DFT results

r2SCAN run on RhPt2 (Immm) finished: plasma frequency = 7.17 eV, rms Fermi velocity = 5.12 ×10⁵ m/s, resistivity times mean free path = 5.73 ×10⁻¹⁶ Ω m², lowest plasma frequency = 6.95 eV, highest plasma frequency = 7.52 eV, resistivity times mean free path along best axis = 5.11 ×10⁻¹⁶ Ω m²